First-principles data

Q: What does harmonic transition-state theory on optB88-vdW//rev-vdW-DF2 give for the reaction Zr(CH3O)(MeCp)2(CH3)* + H* → Zr(MeCp)2(CH3)* + CH3OH* on Al-terminated D023-ZrAl3(110) (remark: the same calculation in rev-vdW-DF2 missed its lab check on barriers; the saddle is only one stage's, and another may be higher; the barrier may be too low, as DFT didn't follow the whole path; DFT didn't follow the whole path)?
A: The log10 of the forward rate constant in s⁻¹ (200 °C, per site at unit coverages) is -13.1, the log10 of the forward rate constant in s⁻¹ (300 °C, per site at unit coverages) is -8.4, the log10 of the forward rate constant in s⁻¹ (400 °C, per site at unit coverages) is -5.1 and the log10 of the backward rate constant in s⁻¹ (300 °C, per site at unit coverages) is -0.5.

Q: What does harmonic transition-state theory on rev-vdW-DF2 give for the elementary step RuCl4* → RuCl3* + Cl* on CH3-covered Ru(0001) with 5.9 preadsorbed CH3 per nm² (1.02 nm² of surface per periodic cell) (remark: this method missed its lab check on clean surfaces' barriers; the saddle has no imaginary mode on a rigid slab; the layer rearranges into a higher form than its reference, and a lower one may exist; may be too fast, as any rise to the separated fragments isn't counted)?
A: The log10 of the forward rate constant in s⁻¹ (200 °C) is 9.9, the log10 of the forward rate constant in s⁻¹ (300 °C) is 10.4, the log10 of the forward rate constant in s⁻¹ (400 °C) is 10.7 and the log10 of the reaction probability per collision from the gas (300 °C, if the layer doesn't block it) is 0.0.